Simulation summary

supported Mo_3 cluster on hydroxylated α-Al2O3(0001) at a bridging-OH density of 15.3 nm⁻², putative global minimum, unreacted with the surface | PBEsol (remark: the same calculation in r2SCAN+rVV10 missed its lab check) | formation energy per atom relative to the bulk metal 3.93 eV | cohesive energy per atom of the adsorbed cluster, including its bonding to the surface, vs. free atoms (positive = bound) 3.19 eV
Cu_5 cluster on H-terminated Si0.5Ge0.5(100)-(2×1) (one H per dimer atom), putative global minimum, unreacted with the surface | rev-vdW-DF2 (remark: the same calculation in r2SCAN+rVV10 missed its lab check; rests on an intact structure that is metastable against reacting with the surface) | formation energy per atom relative to the bulk metal 1.19 eV | cohesive energy per atom of the adsorbed cluster, including its bonding to the surface, vs. free atoms (positive = bound) 2.41 eV | reaction energy for dissociation into adsorbed fragments of 3 and 2 atoms 0.94 eV
2-atom Co cluster on chlorinated monoclinic HfO2(-111), with 2.3 terminal Cl and 6.9 bridging Cl per nm², lowest-energy motif found, surface reactions not excluded | r2SCAN+rVV10 (remark: this method missed its lab check; it reacts with the surface, and a lower structure may well be missing; the reference is hcp Co, though this method puts fcc lower) | formation energy per atom relative to the bulk metal 1.93 eV
Pd_4 on fully CH3-terminated Si(111) (one CH3 on each top Si atom), putative global minimum, unreacted with the surface | rev-vdW-DF2 (remark: the same calculation in r2SCAN+rVV10 missed its lab check; a much lower form may have been missed; rests on an intact structure that is metastable against reacting with the surface) | formation energy per atom relative to the bulk metal 2.11 eV | cohesive energy per atom of the adsorbed cluster, including its bonding to the surface, vs. free atoms (positive = bound) 1.92 eV | reaction energy for dissociation into adsorbed fragments of 2 and 2 atoms 1.42 eV